First-principles data

When chlorine adatom on Al-terminated RuAl(100) bearing 5.6 preadsorbed chlorine atoms per square nanometre (supercell area of 1.07 nm²) is calculated with rev-vdW-DF2 (remark: the search may have missed a lower arrangement of the layer), the d(Cl_ads–Al_surf), shortest is 2.16 Å.
When an O atom (of a hydroxyl; neighbours Ga at 2.12 Å (which has 5 O), In at 2.19 Å (6 O), In at 2.29 Å (6 O); H at 0.986 Å; 0.99 Å from the defect) at interstitial H (charge +1; as a hydroxyl; nearest metals Ga at 2.7 Å, Ga at 2.7 Å, In at 2.8 Å, In at 2.8 Å and In at 3.0 Å) in amorphous 4:1:1 indium-gallium-zinc oxide is calculated with r2SCAN ΔSCF (remark: a learned potential made the glass; without the cell's charged background, about 0.2 eV higher per unit of positive charge), the ΔEB(O 1s) with respect to the pristine-film O average is 1.09 eV.
We ran HSE06 hybrid DFT on a single oxygen vacancy near the interface between (100)-oriented orthorhombic HfO2 and the amorphous SiO2 beneath it (3.0 Å into the amorphous SiO2 from interface 1, at a site bonded to 2 Si, Fermi level at the VBM of orthorhombic HfO2, against O2 molecules) (remark: one site in one model; not checked against measurements) and found that its E_form(q = +2) is 0.84 eV, its E_form(q = +1) is 3.58 eV and its E_form(q = 0) is 5.42 eV.
We ran LAK on r2SCAN geometries on a Zn atom (neighbours O at 1.89, 1.89, 2.13 and 2.14 Å; nearest metal Zn at 2.73 Å; 3.43 Å from the defect) at an O vacancy (charge +2; the missing O was bonded to 3 Zn; nearest metals Zn at 1.8 Å, Zn at 1.9 Å, Ga at 3.0 Å, Ga at 3.1 Å and Ga at 3.2 Å) in amorphous gallium zinc oxide with an atomic Ga:Zn ratio of 1:2 (remark: such values missed their lab check; a learned potential made the glass; includes a lasting rearrangement of the glass) and found that its ⁶⁷Zn quadrupole coupling C_Q (eQV_zz/h) is -33.4 MHz and its quadrupole asymmetry parameter η is 0.66.
We ran PBEsol ΔSCF on r2SCAN+rVV10 geometries on a C atom (in C3H9Si; bonded to 3 H and Si; one of 3 alike) of the adsorbed product of the step SiHMe3 → SiMe3* + H* on bare Pt(111) slab (at a coverage of 0.94/nm²) (remark: not checked against measurements; the program warned about the relaxation's electronic state; the product may have lower forms) and found that its core-level C 1s binding-energy shift (relative to C bonded to 3 H and Si in gaseous SiHMe3, after adding the adsorbate-free surface's work function) is -1.26 eV.
When AlH(CH3) on Al/Sc-terminated Al3Sc(111) with preadsorbed Cp (3.0 nm⁻²) (supercell area of 2.03 nm²) is calculated with RPBE//rev-vdW-DF2 (remark: the same calculation in rev-vdW-DF2 missed its lab check on clean surfaces; the surface itself rearranges; an adsorbed state may be short-lived; may include a further rebuilding of the surface; the clean surface's cell may differ in width), the ΔE_ads relative to the clean surface (positive = weaker adsorption) is 0.38 eV.
When Ga on Al's site next to La on Al's site in alpha-Al2O3 (space group R-3c) (charge 0) is calculated with r2SCAN meta-GGA (remark: such values missed their lab check, which had only other elements), the defect-induced change in the 2p binding energy of one aluminum atom 2.3 Å from the center of the defect (initial-state model, relative to the perfect crystal) is -0.23 eV, the defect-induced change in the 2p binding energy of one aluminum atom 4.1 Å from the center of the defect (initial-state model, relative to the perfect crystal) is -0.01 eV and the defect-induced change in the 2p binding energy of one aluminum atom 4.3 Å from the center of the defect (initial-state model, relative to the perfect crystal) is -0.09 eV.
When a carbon–sulfur defect pair (CB–SN) in zinc-blende boron nitride (charge +1, spin 1/2, about C3v symmetry, nucleus: C with 3 N at 1.46 Å and 1 S at 1.99 Å, part of the defect and with the most spin) is calculated with HSE06 hybrid DFT, the isotropic ¹³C hyperfine coupling constant is 115 MHz, the axial component b of the carbon-13 hyperfine tensor (A∥ = a + 2b) is 65.8 MHz, the ∫(ρ↑ − ρ↓) dV over the atom's Voronoi cell is 0.489 electrons, the s-orbital spin population in the atom's PAW sphere is 0.027 electrons and the p-projected spin magnetization within the atom's PAW sphere is 0.338 electrons.
We ran a collision-limit estimate on PBE0-D3(BJ) on the gas-phase reaction [Ag(Me-amd)]2 → 2 Ag(Me-amd) (Me-amd: N,N'-dimethylacetamidinato) (remark: not checked against measurements) and found that its upper-limit estimate of log10(k∞ / s⁻¹) at T = 400 °C is -1.7.
When Si–O bond cleavage in SiF3-OSiH3 (a cluster model of SiO2) by OH⁻ in aqueous solution (no additional explicit H2O molecules, 1 mol/L etchant, associative route) is calculated with ωB97M-V/SMD//B3LYP-D4 (remark: this method missed its lab check; no saddle was found, so a constrained structure stands in for it; with so few waters the separated reactants lie too high, so the etchant seems too reactive), the Gibbs free energy of the first transition state (Si-O bond formation) relative to the separated reactants at 25 °C is 17.8 kJ/mol.
We ran r2SCAN with HSE06 band edges on Br on O's site in α-quartz GeO2 (space group P3121) (in the growth that favours it most, with chemical potentials relative to the elements of -1.08 eV for Br and -2.64 eV for O) (remark: not converged with the cell's size; an unsure finite-size correction; not checked against measurements) and found that its ΔEf(q = +3) with the Fermi energy at the VBM is -3.11 eV.
When the conversion of S(O)2(OH)(OOH) and SiH(SiH3)(OSiH3)2 to H2SO4 and Si(OH)(SiH3)(OSiH3)2 in an aqueous medium (non-ionized species at 1 mol·L⁻¹ in pure water, solvent not modeled explicitly) is calculated with ωB97M-V/SMD//B3LYP-D4 (remark: checked against only a few measurements), the reaction free energy at 25 °C is -471.4 kJ/mol and the electronic reaction energy is -479.8 kJ/mol.